DFT results

r2SCAN+D3(BJ) run on rhombohedral AsS₂ (R3̄m) finished: ρ = 3.816 g/cm3, average nearest-neighbour interatomic distance = 2.456 Å, cell parameter a = 3.434 Å, c = 35.54 Å, average S-site bond length (3 nearest neighbors) = 2.456 Å